Simulation summary

TiNiAl(112) surface in Imma, No. 74 / r2SCAN meta-GGA / surface energy: 2.21 J/m²